DFT results

defect chalcopyrite zinc indium telluride was studied in hybrid DFT (HSE06), where its net magnetization equals 0.00 Bohr magnetons per atom.
Within DFT (r2SCAN), Er6Ni2Sn (Immm) (remark: 4f moments left out) is found to have a net magnetization of 0.00 Bohr magnetons per atom.